{"compound": "rock salt rubidium chloride(001)", "system": "16.3 Å thin film", "method": "r²SCAN+D3(BJ)", "IP [eV]": 6.34}
{"compound": "rutile vanadium dioxide(001)", "space_group": "P4_2/mnm, tetragonal", "system": "4.3 Å thin film", "method": "PBE+U", "remark": "doubtful", "IP [eV]": 5.68}
{"compound": "Ga3NAs2(11-20)", "space_group": "P3m1, trigonal", "system": "5.6 Å thin film", "method": "MS2", "IP [eV]": 5.22}
{"compound": "Sb4SeSTe4", "space_group": "Pm, monoclinic", "system": "nanosheet, 2-layer stack", "method": "LDA", "remark": "doubtful", "IP [eV]": 4.97}
{"compound": "SnSiO4(010)", "space_group": "Cmmm, orthorhombic", "system": "12.9 Å thin film", "method": "PBE+D3", "IP [eV]": 7.29}
{"compound": "Pb2STe", "space_group": "P3m1", "system": "(11-20) surface, 8.6 Å film", "method": "PBEsol", "IP [eV]": 4.49}
{"compound": "As4S3Se3", "space_group": "Cm", "system": "sheet, 1 layer", "method": "HSE06@PBE", "IP [eV]": 5.64}
{"compound": "aluminum antimonide(110)", "system": "8.7 Å thin film", "method": "HSE06@PBE", "IP [eV]": 5.19, "measured": "ionisation energy = 5.15 eV (single crystal, (110) face, photoelectric threshold)"}
{"compound": "quartz (silica)", "space_group": "P3_121, trigonal", "system": "(0001) surface, 12.7 Å thin film", "method": "PBEsol", "IP [eV]": 8.37, "measured": "SiO2 (amorphous): ionisation energy = 9.4 eV"}
{"compound": "CuPt-ordered In2PAs(11-20)", "space_group": "R3m, rhombohedral", "system": "6.3 Å thin film", "method": "PBEsol", "IP [eV]": 5.06}
{"compound": "Ga2SeS", "space_group": "R3m, rhombohedral", "system": "nanosheet, 4-layer stack", "method": "r²SCAN+D3(BJ)", "remark": "doubtful", "IP [eV]": 6.03}
{"compound": "HPbOBr(100)", "space_group": "Pnma, orthorhombic", "system": "10.9 Å thin film", "method": "r²SCAN", "IP [eV]": 6.81}
{"compound": "Ca4ZnO5", "space_group": "I4/m", "system": "(110) surface, 10.6 Å film", "method": "PBE", "IP [eV]": 3.63}
{"compound": "ferroelectric lithium tantalate(11-20)", "space_group": "R3c, rhombohedral", "system": "5.2 Å thin film", "method": "r²SCAN+D3(BJ)-ATM", "IP [eV]": 6.61}
{"compound": "ScGaO3(11-20)", "space_group": "R3c, rhombohedral", "system": "10.3 Å thin film", "method": "r²SCAN", "IP [eV]": 7.24}
{"compound": "indium antimonide(110)", "system": "4.6 Å thin film", "method": "LDA", "IP [eV]": 4.97, "measured": "ionisation energy = 4.77 eV (single crystal, (110) face, 300 K, p-type, 5e14 cm-3, photoelectric emission)"}
{"compound": "Hf2SSe3", "space_group": "Pm, monoclinic", "system": "nanosheet, number of layers: 1", "method": "PBE0@PBE", "IP [eV]": 6.49}
{"compound": "PdSeS(010)", "space_group": "P2_12_12_1, orthorhombic", "system": "5.8 Å thin film", "method": "PBEsol", "IP [eV]": 5.39}
{"compound": "InGaAs2", "space_group": "R3m", "system": "(11-20) surface, 10.6 Å film", "method": "PBE", "IP [eV]": 4.89}
{"compound": "Ga2AlP3(11-20)", "space_group": "P3m1, trigonal", "system": "7.8 Å thin film", "method": "PBE", "IP [eV]": 5.51}
{"compound": "rhombohedral Sb", "space_group": "R-3m", "system": "(11-20) surface, 6.6 Å film", "method": "PBE+D4", "IP [eV]": 4.81}
{"compound": "rutile-type calcium bromide(001)", "system": "8.8 Å thin film", "method": "PBEsol", "IP [eV]": 6.34}
{"compound": "InAgTe2(100)", "space_group": "P-42_1m, tetragonal", "system": "11.0 Å thin film", "method": "PBE", "IP [eV]": 5.09}
{"compound": "GeSc2Te4(100)", "space_group": "I-4m2, tetragonal", "system": "14.6 Å thin film", "method": "HSE06", "IP [eV]": 5.00}
{"compound": "Cd2Zn3S5(11-20)", "space_group": "R3m, rhombohedral", "system": "3.9 Å thin film", "method": "AM05", "IP [eV]": 6.19}
{"compound": "Zn3S2Se(11-20)", "space_group": "R3m, rhombohedral", "system": "7.7 Å thin film", "method": "LDA", "IP [eV]": 6.12}
{"compound": "MgBeO2(11-20)", "space_group": "P3m1, trigonal", "system": "13.5 Å thin film", "method": "PBEsol", "IP [eV]": 5.20}
{"compound": "Mg2ZnO3", "system": "(10-10) film, about 10 Å thick ({211} on the underlying cubic axes), with Ca for the outermost Mg", "method": "PBEsol", "IP [eV]": 2.87}
{"compound": "Sb2Te3", "space_group": "R-3m", "system": "sheet, 3 layers", "method": "WC", "IP [eV]": 4.63}
{"compound": "ScTlSe2(11-20)", "space_group": "R-3m, rhombohedral", "system": "7.8 Å thin film", "method": "PBE", "IP [eV]": 4.61}
{"compound": "phase V sodium sulfate(001)", "system": "15.6 Å thin film", "method": "PBE", "IP [eV]": 6.97}
{"compound": "HfTiO4", "space_group": "Pc", "system": "(010) surface, 14.8 Å film", "method": "PBEsol", "IP [eV]": 7.34}